Computed values

PET-OMAD-S (machine-learned potential) gives Li2CdSiO4 (space group C2/m) (-2.4% biaxial strain in the (001) plane) an E_strain of 8.499 meV/atom and a mean in-plane stress (negative in compression) of -6.211 GPa.